r²SCAN+rVV10 gives monoclinic RbK3Np2Te6 [C2/m] a minimum Np–Te interatomic distance of 2.92 angstrom, a minimum K–Te interatomic distance of 3.35 angstrom and a minimum Rb–Te interatomic distance of 3.49 angstrom.
DFT-r2SCAN predicts that orthorhombic YAlSn [Cmcm] has a Fermi-level DOS projected onto Y 4d orbitals (per eV per Y atom) of 0.42, a Fermi-level DOS projected onto Al 3p orbitals (per eV per Al atom) of 0.11, a Fermi-level DOS projected onto Sn 5s orbitals (per eV per Sn atom) of 0.014 and a Fermi-level DOS projected onto Sn 5p orbitals (per eV per Sn atom) of 0.31.
r²SCAN+rVV10 shifted to the HSE06 gap gives triclinic C24H30F8N2O6 [P-1] a refractive index n at 44° from [100] (λ = 589 nm) of 1.50, a refractive index n at 33° from [010] (λ = 589 nm) of 1.67 and a refractive index at 589 nm at 29° to the c axis of 1.74.
DFT-r2SCAN gives the 237Np Mössbauer resonance in monoclinic Sr2InNpO6 [P21/c] a Np isomer shift relative to NpAl2 of -39 mm/s.